Q: What does DFT-HSE06 give for the (110) face of Fe-Al compound Fe2Al (space group I4_1/amd, #141) (d_slab = 6.3 Å)?
A: The near-Fermi-level density of states (DOS, window half-width ≈ 0.2 eV) is 0.343 states/eV per atom, the electron spin polarization in an energy window around E_F is 3.46 % and the highest spin magnetic moment among all atomic sites is 3.160 Bohr magnetons.

Q: What does r²SCAN+SOC give for the (101) surface of Hf4SiP (space group P4/mcc) (10.1 Å film)?
A: The near-Fermi-level density of states (DOS, window half-width ≈ 0.2 eV) is 0.534 states/eV per atom.

Task: estimate the DFT-PBEsol result for the hafnium titanium chromium nitride Hf2TiCrN4 (space group I-4m2, #119).
Answer: near-Fermi-level density of states (DOS, window half-width ≈ 0.2 eV) 0.455 states/eV per atom, electron spin polarization in an energy window around E_F 18.57 %, G_Hill 156.7 GPa, isotropic Young's modulus in the Voigt–Reuss–Hill (VRH) scheme 393.2 GPa, elastic stiffness coefficient c11 559.6 GPa and elastic stiffness coefficient c12 116.3 GPa

Task: estimate the DFT-PBEsol result for the (110) face of Ta-Nb-W-Mo compound TaNbWMo (space group F-43m, #216) (d_slab = 9.1 Å).
Answer: near-Fermi-level density of states (DOS, window half-width ≈ 0.2 eV) 0.883 states/eV per atom

Task: estimate the DFT-HSE06 result for the (10-10) face of Mg-Y-Al compound MgYAl (space group P6_3/mmc, #194) (d_slab = 17.4 Å).
Answer: near-Fermi-level density of states (DOS, window half-width ≈ 0.2 eV) 0.519 states/eV per atom

Task: estimate the r²SCAN+D3(BJ)-ATM result for the (10-10) surface of Ti2Al (space group P-62m) (13.0 Å film).
Answer: near-Fermi-level density of states (DOS, window half-width ≈ 0.2 eV) 0.647 states/eV per atom

Q: What does DFT-r2SCAN give for the (110) face of B19 MoPt (d_slab = 7.0 Å)?
A: The near-Fermi-level density of states (DOS, window half-width ≈ 0.2 eV) is 0.928 states/eV per atom.

Q: What does DFT-PBEsol give for the (010) face of aluminum antimonide AlSb (space group Cm, #8) (d_slab = 4.8 Å) (remark: doubtful)?
A: The near-Fermi-level density of states (DOS, window half-width ≈ 0.2 eV) is 0.345 states/eV per atom.

Task: estimate the vdW-DF2 result for a (101)-cut slab of La-Sc-Zn compound LaSc5Zn4 (around 10 Å in thickness, indices relative to the ordered structure's axes).
Answer: near-Fermi-level density of states (DOS, window half-width ≈ 0.2 eV) 1.438 states/eV per atom

Q: What does DFT-HSE06 give for the (001) face of hafnium chromium nitride Hf2CrN3 (space group Immm, #71) (d_slab = 9.2 Å)?
A: The near-Fermi-level density of states (DOS, window half-width ≈ 0.2 eV) is 0.204 states/eV per atom, the electron spin polarization in an energy window around E_F is 20.26 % and the highest spin magnetic moment among all atomic sites is 2.707 Bohr magnetons.

Q: What does DFT-PBEsol give for the (001) face of Mg-La compound MgLa2 (space group Cmcm, #63) (d_slab = 8.6 Å) (remark: doubtful: the cells may differ in a second way, such as a distortion that only some of them made, so their differences needn't come from the stated change)?
A: The near-Fermi-level density of states (DOS, window half-width ≈ 0.2 eV) is 1.522 states/eV per atom.

Task: estimate the DFT-HSE06 result for a (100)-cut slab of Mg-Ru-Ga compound MgRuGa (≈10-Å-thick layer with the outermost Ga substituted by Zn, indices in the ordered crystal's lattice basis).
Answer: near-Fermi-level density of states (DOS, window half-width ≈ 0.2 eV) 0.417 states/eV per atom

Q: What does v2-sregTM give for the Ti-Cu compound TiCu3 (space group P6_3/mmc, #194)?
A: The near-Fermi-level density of states (DOS, window half-width ≈ 0.2 eV) is 0.974 states/eV per atom.

Q: What does HSE12 give for the (100) face of lutetium iron germanide LuFe4Ge2 (space group P4_2/mnm, #136) (d_slab = 10.5 Å)?
A: The near-Fermi-level density of states (DOS, window half-width ≈ 0.2 eV) is 0.323 states/eV per atom, the electron spin polarization in an energy window around E_F is -13.16 % and the highest spin magnetic moment among all atomic sites is 3.254 Bohr magnetons.

Task: estimate the DFT-HSE06 result for the (110) surface of Hf5TaFe4 (space group P4/mmm) (6.6 Å film).
Answer: near-Fermi-level density of states (DOS, window half-width ≈ 0.2 eV) 0.471 states/eV per atom, electron spin polarization in an energy window around E_F 4.42 % and highest spin magnetic moment among all atomic sites 2.577 Bohr magnetons

Q: What does DFT-r2SCAN give for the (10-10) face of Zr6GeBi2 (space group P-62m, #189) (d_slab = 19.8 Å)?
A: The near-Fermi-level density of states (DOS, window half-width ≈ 0.2 eV) is 0.621 states/eV per atom.

Task: estimate the DFT-PBEsol result for the (100) face of hafnium niobium nitride HfNb4N5 (space group I4/m, #87) (d_slab = 3.5 Å).
Answer: near-Fermi-level density of states (DOS, window half-width ≈ 0.2 eV) 0.385 states/eV per atom

Q: What does DFT-r2SCAN give for the (100) surface of Ca2Rh (space group I4/mcm) (10.4 Å film)?
A: The near-Fermi-level density of states (DOS, window half-width ≈ 0.2 eV) is 0.512 states/eV per atom.

Task: estimate the DFT-PBEsol result for the (100) face of lanthanum iridium tin antimonide LaIr2SnSb (space group P4/nmm, #129) (d_slab = 4.4 Å) (remark: doubtful).
Answer: near-Fermi-level density of states (DOS, window half-width ≈ 0.2 eV) 0.482 states/eV per atom

Q: What does DFT (LDA) give for the (110) face of calcium palladium antimonide Ca2Pd6Sb (space group C2/m, #12) (d_slab = 9.7 Å)?
A: The near-Fermi-level density of states (DOS, window half-width ≈ 0.2 eV) is 0.472 states/eV per atom.

Q: What does DFT-HSE06 give for the (100) face of Ti-Ir-Ga compound Ti5IrGa2 (space group I4/mmm, #139) (d_slab = 4.5 Å)?
A: The near-Fermi-level density of states (DOS, window half-width ≈ 0.2 eV) is 0.639 states/eV per atom.

Task: estimate the optB88-vdW result for Ti5WGe2Si2 (space group Cmmm, #65).
Answer: near-Fermi-level density of states (DOS, window half-width ≈ 0.2 eV) 0.764 states/eV per atom

Q: What does DFT (LDA) give for the (100) face of Mn-Hg compound Mn2Hg5 (space group P4/mbm, #127) (d_slab = 14.6 Å)?
A: The near-Fermi-level density of states (DOS, window half-width ≈ 0.2 eV) is 0.661 states/eV per atom, the electron spin polarization in an energy window around E_F is -52.74 % and the highest spin magnetic moment among all atomic sites is 3.854 Bohr magnetons.

Q: What does DFT (LDA) give for the (111) face of L12 TiAl3 (space group Pm-3m, #221) (d_slab = 9.1 Å)?
A: The near-Fermi-level density of states (DOS, window half-width ≈ 0.2 eV) is 0.419 states/eV per atom.

Task: estimate the HSE12s result for the Ir-Ni-Cu compound IrNiCu2 (space group P4mm, #99).
Answer: near-Fermi-level density of states (DOS, window half-width ≈ 0.2 eV) 0.651 states/eV per atom and Fermi velocity averaged over the Fermi surface 3.945 10⁵ m/s

Task: estimate the WC result for L10 FeNi (space group P4/mmm).
Answer: near-Fermi-level density of states (DOS, window half-width ≈ 0.2 eV) 0.605 states/eV per atom, Fermi velocity averaged over the Fermi surface 4.720 10⁵ m/s, electron spin polarization in an energy window around E_F -42.29 % and highest spin magnetic moment among all atomic sites 2.589 Bohr magnetons
In the lab, Fe0.5Ni0.5 (alloy, Fm-3m) shows an ordered moment of 2.54 μB (single crystal, for Fe, 300 K, disordered, neutron scattering).

Q: What does DFT-r2SCAN give for the (001) surface of Ni2Cu (space group C2/c) (4.0 Å film)?
A: The near-Fermi-level density of states (DOS, window half-width ≈ 0.2 eV) is 0.892 states/eV per atom, the electron spin polarization in an energy window around E_F is -63.69 % and the highest spin magnetic moment among all atomic sites is 0.813 Bohr magnetons.

Q: What does r²SCAN+SOC give for the (10-11) face of barium silicide BaSi2 (space group P6/mmm, #191) (d_slab = 14.5 Å)?
A: The near-Fermi-level density of states (DOS, window half-width ≈ 0.2 eV) is 0.376 states/eV per atom.

Task: estimate the DFT-HSE06 result for the (101) surface of YFeB (space group P4/nmm) (12.7 Å film).
Answer: near-Fermi-level density of states (DOS, window half-width ≈ 0.2 eV) 0.302 states/eV per atom, electron spin polarization in an energy window around E_F -15.19 % and highest spin magnetic moment among all atomic sites 2.347 Bohr magnetons

Q: What does HSEsol give for Sr2Pt4Si3 (space group I-4m2)?
A: The near-Fermi-level density of states (DOS, window half-width ≈ 0.2 eV) is 0.446 states/eV per atom.

Task: estimate the vdW-DF-cx result for the (110) surface of CoTi2Se4 (space group C2/m) (10.0 Å film).
Answer: near-Fermi-level density of states (DOS, window half-width ≈ 0.2 eV) 0.590 states/eV per atom, electron spin polarization in an energy window around E_F -18.39 % and highest spin magnetic moment among all atomic sites 0.766 Bohr magnetons

Q: What does DFT-HSE06 give for the (110) face of lanthanum gold silicide La3Au2Si4 (space group C2/m, #12) (d_slab = 7.9 Å)?
A: The near-Fermi-level density of states (DOS, window half-width ≈ 0.2 eV) is 0.234 states/eV per atom.